Calculated properties

bct Si (space group I4/mmm, No. 139), -0.75% [001] uniaxial strain; PBEsol on HSE06 bands with spin–orbit coupling (remark: doubtful); 300 K electron mobility averaged over x, y and z 1360 cm2/V·s; electron mobility parallel to the applied stress at 300 K 868.0 cm2/V·s; average electron mobility perpendicular to the stress at 300 K 1606 cm2/V·s; Tr(μh)/3 at T = 300 K 755.1 cm2/V·s; μh along the stress axis at 300 K 466.5 cm2/V·s; 300 K mobility of holes averaged over directions perpendicular to the stress 899.4 cm2/V·s; vs expt.: unstrained Si (Fd-3m): electron mobility 0.15 m²/(V s) (300 K, pure); unstrained Si (phase not stated): hole mobility 480 cm²/(V s) (300 K, heavy holes)
CrAs2 (space group C2/m, No. 12), under uniaxial strain of +4.5% in the [001] direction, other dimensions fixed; PET-OMat-S (machine-learned potential); lowest q = 0 optical phonon frequency ν_opt (minus sign if imaginary) 105.1 cm-1
Pt2ZrS4Te2 (space group P3m1, No. 156), using the Hf2ZrS4Te2 cell parameters; rVV10; computed energy gap 0.00 eV
NbCu (space group P4/mmm, No. 123); HISS (remark: without LO-TO splitting); maximum zone-center phonon frequency (no LO-TO splitting) 231 cm-1
HfZrO4 (space group Pmn21, No. 31); r2SCAN; lowest q = 0 optical phonon frequency ν_opt (minus sign if imaginary) 89.36 cm-1; mean electronic dielectric constant ε∞ 5.539; long-wavelength index of refraction (isotropic average) 2.354
RbKNa2MgZn3P4 (space group Cm); r2SCAN; E_form -0.57 eV per atom
BaAuAs (space group P-6m2); PBEsol; lowest q = 0 optical phonon frequency ν_opt (minus sign if imaginary) 66.02 cm-1
VW3CN3 (space group Amm2, No. 38); PBEsol; E_form -0.57 eV per atom
La2Ag3Ga (space group Cm); vdW-DF2 (remark: doubtful); E_form -0.44 eV per atom
NbSnS2Se2 (space group P-3m1, No. 164); rVV10; D(E) averaged from about 0.2 eV below to about 0.2 eV above EF 0.412 states/eV per atom
SnGe2N4 (space group Imma, No. 74), +1.5% biaxial strain parallel to (010); PBEsol; volume per atom 11.3 Å^3/atom
Cs3AuC4N4 (space group R3c, No. 161); vdW-DF-cx; volume per atom 23.5 Å^3/atom
Ga2AlN3 (space group P63mc, No. 186); PBEsol; lowest q = 0 optical phonon frequency ν_opt (minus sign if imaginary) 79.11 cm-1; isotropic average of the lattice thermal conductivity tensor at 300 K 151.2 W/(m K); lattice thermal conductivity κ⊥ (normal to c) at 300 K 176.5 W/(m K); κL along the c axis at 300 K 100.5 W/(m K); average lattice thermal conductivity of the isotopically pure crystal at 300 K 165.6 W/(m K)
Pt5Cd (space group C2/m, No. 12); PBEsol; bulk modulus B 244 GPa
Y2MnCo2 (space group Immm, No. 71); HISS (remark: doubtful: it relaxed to a cell whose proportions differ from the given one's by over 8%); net spin moment 1.41 μ_B/atom
BeCdO2 (space group Pmn21, No. 31); r2SCAN; computed direct gap Eg,dir 1.861 eV
Ta3Ir (space group Pm-3n, No. 223), using the Mo3Ir cell parameters; LDA; computed energy gap 0.00 eV; vs expt.: unstrained Ta3Ir (A15, Pm-3n): band gap 0 eV (a metal, no gap)
Ti6PdSb2 (space group P-62m, No. 189); PET-OMAD-S (machine-learned potential) (remark: without LO-TO splitting); maximum zone-center phonon frequency (no LO-TO splitting) 279 cm-1
NbNi (space group P4/mmm); MS2; computed energy gap 0.00 eV
CdZnSn2Sb4 (space group I-4, No. 82), pressure: 4.5 GPa; PBEsol; computed energy gap 0.00 eV
Zn7S6Se (space group R3m, No. 160); PBEsol+D3(BJ); computed energy gap 1.73 eV
Ag2CdGeS2Te2 (space group C2); PBEsol; computed energy gap 0.17 eV
NaLiBe2As2 (space group P-3m1, No. 164); PBEsol (remark: without LO-TO splitting); maximum zone-center phonon frequency (no LO-TO splitting) 597 cm-1
KTl2TaO4 (space group Cm, No. 8); TPSSh; computed direct gap Eg,dir 4.085 eV
zinc blende CdSe, -1% biaxial strain parallel to (110); LDA; computed energy gap 0.39 eV; vs expt.: unstrained CdSe (zincblende, F-43m): band gap 1.7 eV (300 K)
BiTeF (space group P63mc), -2% biaxial strain in the (0001) plane; PBE0-1/3+SOC; volume per atom 28.7 Å^3/atom
BaAuSi2Ge (space group I4mm, No. 107); HSE06; E_form -0.37 eV per atom
W3TiN4 (space group P3m1, No. 156); PET-OMat-S (machine-learned potential); E_form -0.44 eV per atom
B3PAsSb (space group P3m1, No. 156), -0.8% [0001] uniaxial strain; PBEsol; volume per atom 14.2 Å^3/atom
K4AuICl2 (space group P2/m, No. 10); r2SCAN; static k value 5.4
La2InSn (space group P4/mmm, No. 123), using the La2InGa cell parameters; HSE06; computed energy gap 0.00 eV
NbRuAl (space group P-6m2, No. 187); PET-OMAD-S (machine-learned potential); lowest q = 0 optical phonon frequency ν_opt (minus sign if imaginary) -143.5 cm-1